Calculated properties

SevenNet-0 (machine-learned potential) predicts that the rhenium iron boride Re$_2$FeB$_2$ in P4/mbm (remark: doubtful: it relaxed to a cell whose proportions differ from the given one's by over 8%) has a V/N of 10.0 Å3/atom.
GGA-PBE gives Fe$_2$GaAl intermetallic in P4/mmm a formation energy of -0.19 eV/atom.
GGA-PBE gives GaBP$_2$ in P$\bar{4}$m2 (cell parameters taken from InBP$_2$) an elastic tensor component C$_{33}$ of 153.8 GPa, an elastic tensor component C$_{44}$ of 69.66 GPa, an isotropic Poisson ratio (VRH) of 0.097, a polycrystalline longitudinal sound velocity of 6.678 km s⁻¹, a polycrystalline shear wave velocity of 4.462 km s⁻¹ and a θ$_D$^el of 553.3 K.
GGA-PBE predicts that hexagonal close-packed Zn (+1% uniaxial strain parallel to [0001]) has a mean strain normal to the load axis of -0.052 %.
GW (G0W0@PBEsol) predicts that CsHClF in Ima2 ((010) biaxial strain, ε = -1.5%) has a calculated lowest direct band-gap energy E$_{dir}$ of 8.216 eV.
PET-OMAD-S (machine-learned potential) predicts that the copper bismuth sulfide CuBiS$_3$ in R3c (at 6 gigapascals) has an enthalpy relative to the R$\bar{3}$c phase of -209.9 meV/atom.
rSCAN predicts that HfSn$_2$SiO$_8$ in Pmmm ((001) biaxial strain, ε = +2%) has a directional harmonic mean hole mass ⟨1/m$_h$*⟩⁻¹ of 2.035 m₀.
MACE-MPA-0 (machine-learned potential) predicts that CoNiCuAl$_3$ intermetallic in Pm has a K$_0$ of 162 GPa.
GGA-PBEsol predicts that NaLi2F3 in P2/m (-0.5% biaxial strain in the (010) plane) has an E(ε) − E(0) of 0.375 meV/atom and an average in-plane stress (tensile positive) of -0.658 GPa.
GGA-PBE predicts that RhCo$_3$ intermetallic in P$\bar{6}$m2 has a free-carrier plasma energy in the c direction of 5.317 eV, a bulk resistivity × MFP, directional mean of 6.701 10⁻¹⁶ Ω m², a (ρλ)_ab of 6.618 10⁻¹⁶ Ω m² and a ρ × λ parallel to the c axis of 6.874 10⁻¹⁶ Ω m².
HSE06@PBE predicts that a sheet of Mo2SSe3 (+0.8% biaxial strain in its plane) (remark: doubtful) has a CBM depth below vacuum of 3.92 eV.
GGA-PBE predicts that the barium strontium titanium oxide Ba$_2$SrTi$_3$O$_9$ in Amm2 ((001) biaxial strain, ε = -1.5%) has a calculated energy gap of 2.03 eV.
HSE06@PBE gives the lanthanum tantalum oxide LaTaO$_4$ in P2/c (cell parameters taken from YTaO$_4$) a calculated lowest direct band-gap energy E$_{dir}$ of 6.221 eV.
DFT-LDA gives the lead tin iodide PbSnI$_4$ in R$\bar{3}$m a V/N of 38.4 Å3/atom.
PBE+D3(BJ) gives MoWSe4 in P-3m1 a V/N of 19.8 Å3/atom.
SCAN gives Tl-2201 (Tl$_2$Ba$_2$CuO$_6$) in I4/mmm ((100) biaxial strain, ε = +1.5%) (remark: doubtful) a mean density of states in a window of roughly ±0.4 eV centred on E$_F$ of 0.111 states/eV per atom.
GGA-PBE gives MgHgCu intermetallic in Imma a mean density of states in a window of roughly ±0.2 eV centred on E$_F$ of 0.331 states/eV per atom.
GGA-PBE predicts that monoclinic Sn4SSeTe2 in P2/m (+3% biaxial strain in the (001) plane) has a first-shell Sn bond distance (max.) of 3.238 Å and an ε$_⊥$ (normal to the (001) plane) of -3.018 %.
GGA-PBE gives the lead zirconium ruthenium oxide Pb$_2$ZrRuO$_6$ in C2/m a mean distance between the lead site and the 12 closest atoms of 2.886 Å.
PBE+D3 predicts that rhombohedral Sb ((0001) plane strained biaxially by +2%, remaining dimensions unchanged) has an E(ε) − E(0) of 9.229 meV/atom and an average in-plane stress (tensile positive) of 2.269 GPa.
GGA-PBEsol predicts that MnFeNi$_6$ intermetallic in P4/mmm (+3% uniaxial strain parallel to [001]) has a magnetization M of 1.22 μ_B/atom.
GGA-PBE gives Ca$_2$Ag$_3$Ga$_3$ intermetallic in Pm a V/N of 21.5 Å3/atom.
GGA-PBE gives Ga3PSb2 in P3m1 (at 4.5 GPa) a V/N of 24.9 Å3/atom.
HSEsol predicts that β-Ge$_3$N$_4$ ((0001) biaxial strain, ε = -4.5%) has a calculated lowest direct band-gap energy E$_{dir}$ of 4.019 eV.